First-principles data

| Formula | Space group | Case | Theory | Remark | Result | experiment |
|---|---|---|---|---|---|---|
| Co5Cu2 | C2/m | - | N12 | - | density of states within about 0.2 eV of the Fermi level 1.130 states/eV per atom; spin polarisation near the Fermi level -76.02 %; largest spin moment on one atom 1.582 μB | - |
| In2AsP | P4/mmm | +2.25% shear strain between [001] and [110] | DFT (LDA) | - | density of states within about 0.2 eV of the Fermi level 0.589 states/eV per atom; mean Fermi velocity 6.706 10⁵ m/s | - |
| NaCl-type ZnTe | - | - | DFT-PBEsol | - | density of states within about 0.2 eV of the Fermi level 0.505 states/eV per atom; mean Fermi velocity 6.704 10⁵ m/s | - |
| Al5 Ba1 Ni1 Pd1 | Imm2 | - | DFT-PBEsol | - | density of states within about 0.2 eV of the Fermi level 0.337 states/eV per atom | - |
| Ge1 Ni3 Ru1 Si1 | P-6m2 | - | DFT-HSE06 | - | density of states within about 0.2 eV of the Fermi level 0.393 states/eV per atom | - |
| Pb2 Se3 | R-3c | +0.5% biaxial strain in the (0001) plane | rev-vdW-DF2 | - | density of states within about 0.2 eV of the Fermi level 0.943 states/eV per atom; energy relative to the unstrained cell 0.127 meV/atom; mean in-plane stress, positive in tension 0.203 GPa | - |
| Ag1 Au1 In2 | P3m1 | on the lattice of AuCuIn2 | DFT-PBEsol | - | density of states within about 0.2 eV of the Fermi level 0.391 states/eV per atom | - |
| L12 Fe3Pt | - | +1% biaxial strain in the (111) plane, other dimensions held | OFR2 | - | density of states within about 0.2 eV of the Fermi level 1.059 states/eV per atom; mean Fermi velocity 3.068 10⁵ m/s; spin polarisation near the Fermi level -68.58 %; largest spin moment on one atom 2.804 μB; energy relative to the unstrained cell 2.083 meV/atom; mean in-plane stress, positive in tension 3.461 GPa | unstrained Fe3Pt (ordered fcc, Pm-3m): ordered moment = 2.7 μB (for Fe) |
| LaLiGa | P63/mmc | - | DFT-PBEsol | - | density of states within about 0.2 eV of the Fermi level 0.838 states/eV per atom | - |
| Ga3 Ir5 | Cmmm | - | DFT-PBEsol | - | density of states within about 0.2 eV of the Fermi level 0.756 states/eV per atom | - |
| Mn1 Ta1 Ti2 | I4/mmm | - | DFT-PBEsol | - | density of states within about 0.2 eV of the Fermi level 1.257 states/eV per atom | - |
| Cu1 Sn2 Te3 | Immm | +2.4% uniaxial strain along [100] | DFT-PBEsol | - | density of states within about 0.2 eV of the Fermi level 0.390 states/eV per atom; energy relative to the unstrained cell 2.668 meV/atom; uniaxial stress, positive in tension 1.315 GPa | - |
| anti-CdI2-type Ta2C | - | - | MN15-L | - | density of states within about 0.2 eV of the Fermi level 0.229 states/eV per atom | - |
| rhombohedral perovskite LaCuO3 | - | -1% uniaxial strain along [0001] | DFT-r2SCAN | - | density of states within about 0.2 eV of the Fermi level 0.252 states/eV per atom; energy relative to the unstrained cell 0.882 meV/atom; uniaxial stress, positive in tension -2.210 GPa | - |
| Ba2Cu2PAs | P-6m2 | +3% biaxial strain in the (10-10) plane | SCAN+rVV10 | - | density of states within about 0.2 eV of the Fermi level 0.134 states/eV per atom | - |
| ZrHfPd2Si4 | Pm | - | DFT-r2SCAN | doubtful: it relaxed to a cell whose proportions differ from the given one's by over 8% | density of states within about 0.2 eV of the Fermi level 0.335 states/eV per atom | - |
| Ba1 Hg2 Sb2 Sr1 | P-3m1 | at 4 GPa | DFT-HSE06 | - | density of states within about 0.2 eV of the Fermi level 0.256 states/eV per atom | - |
| Al4 Rh3 Ru1 | P4/mmm | - | DFT-HSE06 | - | density of states within about 0.2 eV of the Fermi level 0.141 states/eV per atom; shear modulus (Hill average) 130.9 GPa; Young's modulus (Hill average) 328.3 GPa; elastic constant C11 397.2 GPa; elastic constant C12 135.3 GPa; elastic constant C13 132.9 GPa | - |
| Cr1 Pd3 | I4/mmm | at 10 GPa | LAK | - | density of states within about 0.2 eV of the Fermi level 1.106 states/eV per atom; spin polarisation near the Fermi level 65.31 %; largest spin moment on one atom 3.423 μB | - |
| Al1 Co2 Pb2 | P-3m1 | - | DFT-HSE06 | - | density of states within about 0.2 eV of the Fermi level 0.464 states/eV per atom; elastic constant C11 152.5 GPa; elastic constant C12 60.75 GPa; elastic constant C13 35.02 GPa; elastic constant C33 33.55 GPa; elastic constant C44 0.09 GPa | - |
| Cr1 Fe1 Si2 | Fm-3m | - | PBEsol+SOC | - | density of states within about 0.2 eV of the Fermi level 1.159 states/eV per atom; largest spin moment on one atom 0.823 μB; largest orbital moment on one atom, in size 0.017 μB | - |
| Au4 Si1 | I-42m | - | v2-sregTM | - | density of states within about 0.2 eV of the Fermi level 0.110 states/eV per atom | - |
| B1 Mn2 | I4/mcm | - | DFT-r2SCAN | - | density of states within about 0.2 eV of the Fermi level 0.788 states/eV per atom | - |
| Fe2Si | P-3m1 | +0.8% uniaxial strain along [0001] | DFT-HSE06 | - | density of states within about 0.2 eV of the Fermi level 0.333 states/eV per atom; spin polarisation near the Fermi level -23.61 %; largest spin moment on one atom 2.983 μB | - |
| LaTiAgN | Cmcm | - | DFT-PBEsol | - | density of states within about 0.2 eV of the Fermi level 0.570 states/eV per atom | - |
| Hf3 Ni1 | I4/mmm | - | TM | - | density of states within about 0.2 eV of the Fermi level 1.161 states/eV per atom | - |
| O6 Ti2 W1 | P-31m | - | DFT-r2SCAN | - | density of states within about 0.2 eV of the Fermi level 0.325 states/eV per atom; spin polarisation near the Fermi level 92.37 %; largest spin moment on one atom 1.002 μB | - |
| C2 Ta3 | Cmcm | - | HISS | - | density of states within about 0.2 eV of the Fermi level 0.309 states/eV per atom | - |
| Co3 Fe1 Mn1 Ni2 Pt1 | P2/m | +3.6% biaxial strain in the (001) plane | DFT-PBEsol | - | density of states within about 0.2 eV of the Fermi level 1.074 states/eV per atom; spin polarisation near the Fermi level -33.76 %; largest spin moment on one atom 3.093 μB; energy relative to the unstrained cell 34.97 meV/atom; mean in-plane stress, positive in tension 13.17 GPa | - |
| NiCu4In3 | P3m1 | - | DFT-PBEsol | doubtful | density of states within about 0.2 eV of the Fermi level 0.521 states/eV per atom | - |
| Pu1 Sb1 | P63/mmc | - | DFT-HSE06 | - | density of states within about 0.2 eV of the Fermi level 1.018 states/eV per atom; spin polarisation near the Fermi level 97.14 %; largest spin moment on one atom 4.878 μB | Pu1 Sb1 (Fm-3m): ordered moment = 0.63 μB (for Pu) |
| Au5 Zn1 | P-62m | -1.5% uniaxial strain along [0001] | TM | - | density of states within about 0.2 eV of the Fermi level 0.275 states/eV per atom | - |